Calculated properties

We ran DFT (PBEsol) on RuCo2Ga3 (P4/mmm) and found that its density is 9.766 g/cm³, its average distance from each atom to its closest neighbor is 2.494 Å, its lattice constant a is 2.905 Å, its unit-cell parameter c is 8.625 Å and its average distance from the Ru site to its 8 nearest neighbors is 2.557 Å.
When Ag1 Cs2 F6 Na3 (C2) is calculated with DFT (PBEsol), the polycrystalline shear modulus in the Voigt-Reuss-Hill approximation is 14.83 GPa, the modulus of elasticity (Hill average) is 39.24 GPa, the Poisson's ratio from the Hill-averaged bulk and shear moduli is 0.323, the longitudinal sound velocity v_l (polycrystalline) is 3.605 km/s and the isotropic aggregate V_S is 1.843 km/s.
We ran r2SCAN meta-GGA on SrMgNI (P-6m2) and found that its density is 4.777 g/cm³, its average distance from each atom to its closest neighbor is 2.641 Å, its lattice constant a is 3.758 Å, its unit-cell parameter c is 14.37 Å and its average distance from the Mg site to its 3 nearest neighbors is 2.372 Å.
When Al1 Ga1 Zr8 (P4/m) is calculated with DFT (PBEsol), the lowest zone-centre optic mode frequency (negative when imaginary) is 31.66 1/cm.
We ran DFT (PBEsol) on LaAuAs (I41md) and found that its lowest zone-centre optic mode frequency (negative when imaginary) is -28.21 1/cm.
When Al1 Cu2 Ni2 (I4/mmm) ((001) biaxial strain, ε = -1%) is calculated with r2SCAN+rVV10, the N(E) within ~0.2 eV of E_F is 0.401 states/eV per atom, the E_strained − E_unstrained is 0.689 meV/atom and the average in-plane stress (tensile positive) is -0.774 GPa.
When CdBe3Te4 (R3m) is calculated with DFT (PBEsol) (remark: without LO-TO splitting), the highest Γ-point phonon frequency is 498 1/cm.
When Br6 Cu2 Mo1 (R-3) is calculated with rVV10, the compression modulus is 23 GPa.
We ran TM on PtB (Pnma) and found that its formation energy from the elements is -0.02 eV/atom.
When Mo2 Nb1 Ta3 W2 (Pmm2) is calculated with PET-OMat-S (machine-learned potential), the compression modulus is 227 GPa.
We ran SCAN+rVV10 on Cr4 Ta1 Ti1 (F-43m) and found that its formation energy from the elements is 0.03 eV/atom.
When RbS3Br (R3m) is calculated with LAK, the formation energy from the elements is -0.46 eV/atom.